First-principles data

AlGaAs2(112) [zincblende (110)]/NiFe2O4(100) [spinel (110)] interface by r2SCAN+rVV10 -> work of separation 1.74 J/m², shortest distance across 1.88 Å, interface dipole -0.00595 eV
NiTe2(0001)/HfS2(0001) interface by r2SCAN+rVV10 -> shortest distance across 3.43 Å, interface dipole -0.558 eV
Pt(100)/InGaN2(110) [wurtzite (10-10)] interface, fit 4 by r2SCAN+rVV10 (remark: this method failed a lab check: work of separation) -> work of separation 2.88 J/m²
Al(100)/Ba2ZrO4(001) interface by r2SCAN+rVV10 -> shortest distance across 1.79 Å, interface dipole 3.04 eV
PbI2(0001) [4H polytype]/BaSnO3(110) heterojunction by r2SCAN+rVV10 with HSE06 band edges -> valence offset (film less substrate) 2.08 eV, conduction offset (film less substrate) 1.70 eV
TaO2(100)/Cu2ZnGeSe4(103) interface by r2SCAN+rVV10 (remark: this method failed a lab check: work of separation) -> work of separation 0.761 J/m²
Hg0.1875Zn0.75Cd0.0625Te/InxGa1−xSb (x = 0.3125) heterojunction, pseudomorphic on GaSb(110) by HSE06 with spin–orbit coupling (remark: this method failed a lab check: barrier for electrons) -> electron barrier from the first layer into the second -0.350 eV
triclinic HfZrO4(110) [baddeleyite (110)]/Ca4As2O(101) heterojunction by r2SCAN+rVV10 with HSE06 band edges -> valence offset (film less substrate) -3.20 eV, conduction offset (film less substrate) 0.308 eV
I4/mmm In(101) on I41/amd Mo2N(100), fit 4 by r2SCAN+rVV10 -> work of separation 2.14 J/m², shortest distance across 2.54 Å, contact potential -0.0359 eV
cubic GeTe(111)/Ge2Sb2Te5(0001) heterojunction by r2SCAN+rVV10 with HSE06 band edges -> valence offset (film less substrate) 0.426 eV, conduction offset (film less substrate) 0.375 eV
Mg0.25Zn0.75O/ZnO on Cd0.25Zn0.75O(0001) by HSE06 with spin–orbit coupling (remark: this method failed a lab check: barrier for holes) -> hole barrier from the first layer into the second -0.192 eV
K2SnCl6(100)/SnO2(100) heterojunction, fit 2 by r2SCAN+rVV10 with HSE06 band edges -> valence offset (film less substrate) 0.749 eV, conduction offset (film less substrate) 1.59 eV
Mg2SiO4(010) contacted by LaZn5(11-21) by r2SCAN+rVV10 with HSE06 band edges (remark: this method failed a lab check: a barrier's change between two metals on one substrate) -> electron barrier 2.48 eV, hole barrier 4.30 eV
Cu3Al(100)/K(110) interface by r2SCAN+rVV10 -> work of separation 1.03 J/m², shortest distance across 2.97 Å, contact potential 2.44 eV
Au2SrZn3 (space group P6/mmm) by r2SCAN meta-GGA -> density 9.65 g/cm³, energy above competing phases 31 meV/atom, cohesive energy 2.63 eV/atom, states at Fermi level 0.41 per eV per atom
Al5C3N(0001)/PbSe(111) interface by r2SCAN+rVV10 -> work of separation 0.327 J/m², shortest distance across 2.94 Å, interface dipole -0.283 eV